Formula & Case & Method & Remark & Result \\
\hline
reaction SiN(CH3)2* → N(CH3)2* + Si* on Ni/Si-terminated NiSi(010) (axes b < a < c) & - & optB88-vdW//rev-vdW-DF2 & the same calculation in rev-vdW-DF2 missed its lab check & activation barrier from the adsorbed reactant 0.25 eV \\
SiF$_{3}$N(CH$_{3}$)$_{2}$(ads) → SiF$_{2}$N(CH$_{3}$)$_{2}$(ads) + F(ads) on Si-terminated Mo$_{5}$Si$_{3}$(110) & - & RPBE//rev-vdW-DF2 & the reactant is unbound in this method, so this means little & activation barrier from the adsorbed reactant 1.38 eV \\
Al–H bond cleavage AlH* → Al* + H* on the Al/Ru-terminated (110) face of RuAl & - & r2SCAN+rVV10//rev-vdW-DF2 & the same calculation in rev-vdW-DF2 missed its lab check; the slab's lower magnetic state isn't used & activation barrier from the adsorbed reactant 0.02 eV \\
the reaction HCOOH* → CHOH* + O* on Ir(111) precovered with 1.9 (Cp) per nm² & 1.61 nm² cell & optB88-vdW//rev-vdW-DF2 & the same calculation in rev-vdW-DF2 missed its lab check on clean surfaces' barriers; the layer has a lower arrangement that the search missed & activation barrier from the adsorbed reactant 0.78 eV; reverse activation barrier from the separately adsorbed products 0.60 eV \\
the reaction CH2NH2* → CH2NH* + H* on Al-terminated Ni2Al3(10-11) & - & r2SCAN+rVV10//rev-vdW-DF2 & the same calculation in rev-vdW-DF2 missed its lab check & activation barrier from the adsorbed reactant 1.20 eV \\
the reaction Ni(dmap)2* → Ni(dmap)* + dmap* on Al/Ni-terminated NiAl(110) precovered with 4.9 C2H5 per nm² & 1.64 nm² cell, dmap: 1-dimethylamino-2-propoxide & r2SCAN+rVV10//rev-vdW-DF2 & the same calculation in rev-vdW-DF2 missed its lab check on clean surfaces' barriers; the layer rearranges into a higher form than its reference, and a lower one may exist; the saddle is mainly another motion than the bond's breaking; DFT didn't follow the whole path & activation barrier from the adsorbed reactant 0.68 eV \\
reaction Si2H6* → 2 SiH3* on Si-terminated tetragonal MoSi2(112) precovered with 2.4 (CH3)3CN per nm² & simulation cell of 1.65 nm² in the surface plane & optB88-vdW//rev-vdW-DF2 & the same calculation in rev-vdW-DF2 missed its lab check on clean surfaces' barriers & activation barrier from the adsorbed reactant 1.39 eV; reverse activation barrier from the separately adsorbed products 2.04 eV; energy of the transition state relative to the gas-phase reactant 0.93 eV \\
reaction Co(cyclo[C(CHCH3)CHCHCHCH])(EtCp)* → Co(EtCp)* + cyclo[C(CHCH3)CHCHCHCH]* on Si-terminated CoSi2(111) precovered with 16.1 Si per nm² & simulation cell of 1.49 nm² in the surface plane & RPBE//rev-vdW-DF2 & DFT didn't follow the whole path & activation barrier from the adsorbed reactant 1.78 eV; reverse activation barrier from the separately adsorbed products 2.70 eV \\
surface reaction SiH$_{3}$Cl* → SiH$_{3}$* + Cl* over PtSi(011), Si-terminated, axes b < a < c, with a preadsorbed F density of 5.1 per nm² & simulation cell of 1.58 nm² in the surface plane & optB88-vdW//rev-vdW-DF2 & the same calculation in rev-vdW-DF2 missed its lab check on clean surfaces' barriers & activation barrier from the adsorbed reactant 1.45 eV; energy of the transition state relative to the gas-phase reactant 1.00 eV; energy of the transition state less that on the clean surface, both relative to the gas 0.89 eV \\
the reaction SiH3Cl* → SiH3* + Cl* on Co/Si-terminated CoSi(100) precovered with 1.9 (Cp) per nm² & 1.56 nm² cell & optB88-vdW//rev-vdW-DF2 & the same calculation in rev-vdW-DF2 missed its lab check on clean surfaces' barriers; it may split as it lands; the barrier may be too high, as the path starts above the reactants' lowest state & activation barrier from the adsorbed reactant 0.56 eV \\
the reaction SiCH3* → CH3* + Si* on Ni-terminated δ-Ni2Si(100) (axes b < a < c) precovered with 2.9 PF3 per nm² & 1.05 nm² cell & r2SCAN+rVV10//rev-vdW-DF2 & the same calculation in rev-vdW-DF2 missed its lab check on clean surfaces' barriers & activation barrier from the adsorbed reactant 1.40 eV; reverse activation barrier from the separately adsorbed products 1.00 eV; energy of the transition state less that on the clean surface, both relative to the gas 0.30 eV \\
reaction Rh(cod)(Cp)* → Rh(cod)* + (Cp)* on Rh(211) precovered with 7.9 O per nm² & 1.78 nm² cell, cod: 1,5-cyclooctadiene & rev-vdW-DF2 & this method missed its lab check on clean surfaces' barriers; the surface itself rearranges; the layer rearranges into a higher form than its reference, and a lower one may exist; an adsorbate's ring lies on the surface, and has nearly left its metal; the top lies below the separated reactants or products & activation barrier from the adsorbed reactant -0.03 eV \\
the reaction AlH(CH3)* → Al(CH3)* + H* on Al/Cu-terminated η2-CuAl(001) (axes b < c < a) & - & rev-vdW-DF2 & this method missed its lab check & activation barrier from the adsorbed reactant 0.82 eV \\
reaction Sc(Me-amd)Cp2* → Sc(cyclo[CCHCHCHCH])(Me-amd)(Cp)* + H* on Al/Sc-terminated Al3Sc(111) precovered with 3.4 C2H5 per nm² & 2.03 nm² cell, Me-amd: N,N'-dimethylacetamidinate & rev-vdW-DF2 & this method missed its lab check on clean surfaces' barriers & activation barrier from the adsorbed reactant 1.39 eV; energy of the transition state relative to the gas-phase reactant 0.57 eV \\
the reaction AlH2(N(CH3)2)* → AlH2* + N(CH3)2* on Al-terminated D023-ZrAl3(110) & - & r2SCAN+rVV10//rev-vdW-DF2 & the same calculation in rev-vdW-DF2 missed its lab check & activation barrier from the adsorbed reactant 0.86 eV; energy of the transition state relative to the gas-phase reactant -1.91 eV \\
reaction AlI3* → AlI2* + I* on Al-terminated γ-TiAl(110) precovered with 17.5 Al per nm² & simulation cell of 1.37 nm² in the surface plane & optB88-vdW//rev-vdW-DF2 & the same calculation in rev-vdW-DF2 missed its lab check on clean surfaces' barriers & activation barrier from the adsorbed reactant 0.22 eV; energy of the transition state relative to the gas-phase reactant -1.67 eV \\
reaction Al(N(CH3)2)Cl* → Al(N(CH3)2)* + Cl* on Al/Cu-terminated θ-CuAl2(101) & - & RPBE//rev-vdW-DF2 & - & activation barrier from the adsorbed reactant 0.86 eV \\
HCOOH* → HCOO* + H* on acac-precovered Mo(321) (1.8 acac/nm²) & 1.67 nm² cell, acac: acetylacetonate & optB88-vdW//rev-vdW-DF2 & the same calculation in rev-vdW-DF2 missed its lab check on clean surfaces' barriers; the layer has a lower arrangement that the search missed & activation barrier from the adsorbed reactant 0.56 eV; reverse activation barrier from the separately adsorbed products 2.02 eV \\
TiF$_{4}$* dissociation into TiF$_{3}$* and F* on Al-terminated Al$_{3}$Ti(110) with 17.1 preadsorbed H atoms per nm² & simulation cell of 1.4 nm² in the surface plane & optB88-vdW//rev-vdW-DF2 & the same calculation in rev-vdW-DF2 missed its lab check on clean surfaces' barriers; the layer rearranges into a higher form than its reference, and a lower one may exist; the search may have missed a lower arrangement of the layer & activation barrier from the adsorbed reactant 0.46 eV; energy of the transition state relative to the gas-phase reactant -0.70 eV \\
the reaction C2H4* → 2 CH2* on Hf/N-terminated HfN(100) & - & rev-vdW-DF2 & this method missed its lab check & activation barrier from the adsorbed reactant 1.60 eV; energy of the transition state relative to the gas-phase reactant 0.62 eV \\
reaction Ru(EtCp)(dmpd)* → Ru(CH3C(CH2)CHC(CH2)CH2)(EtCp)* + H* on Ru(10-15) precovered with 11.8 H per nm² & 1.69 nm² cell, dmpd: 2,4-dimethylpentadienyl & RPBE//rev-vdW-DF2 & the reactant is unbound in this method, so this means little & activation barrier from the adsorbed reactant 0.92 eV \\
surface reaction CH$_{2}$CHO_ads → CH$_{2}$CO_ads + H_ads on single-crystal Pt(111) & - & rev-vdW-DF2 & this method missed its lab check & activation barrier from the adsorbed reactant 0.32 eV \\
reaction Si3H8* → SiH3SiH2* + SiH3* on Si-terminated MnP-type RhSi(011) (axes b < a < c) precovered with 4.4 PF3 per nm² & simulation cell of 1.58 nm² in the surface plane & optB88-vdW//rev-vdW-DF2 & the same calculation in rev-vdW-DF2 missed its lab check on clean surfaces' barriers; it may split as it lands; only an estimate, as no saddle converged & activation barrier from the adsorbed reactant 0.76 eV \\
the reaction H2* → 2 H* on Al/Ir-terminated IrAl(110) precovered with 2.9 N(CH3)2 per nm² & 1.02 nm² cell & RPBE//rev-vdW-DF2 & the saddle is mainly another motion than the bond's breaking & activation barrier from the adsorbed reactant 0.33 eV; reverse activation barrier from the separately adsorbed products 1.57 eV; energy of the transition state relative to the gas-phase reactant 0.33 eV \\
the reaction SiCl4* → SiCl3* + Cl* on Si-terminated C54-TiSi2(111) precovered with 10.3 Cl per nm² & 1.36 nm² cell & rev-vdW-DF2 & this method missed its lab check on clean surfaces' barriers; the surface itself rearranges; the layer rearranges into a lower form than its reference; an adsorbed state may be short-lived; the layer has a lower arrangement that the search missed; the barrier may be too high, as the path starts above the reactants' lowest state; counts from the reactant's rearranged layer; the top may be too high, as its layer is in a higher form than the reactant's; may include a further rebuilding of the surface; the barrier may be too low, as DFT didn't follow the whole path & activation barrier from the adsorbed reactant 2.13 eV \\
decomposition of AlCl3* to AlCl2* + Cl* over aluminum-terminated Al3Ta(110) with preadsorbed fluorine (15.1 atoms/nm²) & lateral cell area: 1.4 nm² & optB88-vdW//rev-vdW-DF2 & the same calculation in rev-vdW-DF2 missed its lab check on clean surfaces' barriers; the surface itself rearranges; the layer rearranges into a lower form than its reference; it may split as it lands; counts from the reactant's rearranged layer; the search may have missed a lower arrangement of the layer; may include a further rebuilding of the surface & activation barrier from the adsorbed reactant 0.17 eV \\
SiH$_{3}$CH$_{3}$* dissociation into SiH$_{2}$CH$_{3}$* and H* on Si-terminated TaSi$_{2}$(10$\bar{1}$2) with 15.7 preadsorbed F atoms per nm² & simulation cell of 1.53 nm² in the surface plane & rev-vdW-DF2 & this method missed its lab check on clean surfaces' barriers; the surface itself rearranges; the layer rearranges into a lower form than its reference; the layer has a lower arrangement that the search missed; counts from the reactant's rearranged layer; the search may have missed a lower arrangement of the layer; may include a further rebuilding of the surface & activation barrier from the adsorbed reactant 0.51 eV \\
cyclo[CH(SiI$_{2}$)CHCHCHCH](ads) → cyclo[CH(SiI)CHCHCHCH](ads) + I(ads) on Si-terminated HfSi(210) (axis convention b < c < a) & - & optB88-vdW//rev-vdW-DF2 & the same calculation in rev-vdW-DF2 missed its lab check & activation barrier from the adsorbed reactant 0.02 eV \\
RhCl(CO)$_{2}$* ⟶ RhCl(CO)* + CO* on Al/Rh-terminated RhAl(110) with a CH$_{3}$ areal density of 5.9 per nm² & simulation cell of 1.01 nm² in the surface plane & rev-vdW-DF2 & this method missed its lab check on clean surfaces' barriers; it may split as it lands & activation barrier from the adsorbed reactant 0.30 eV \\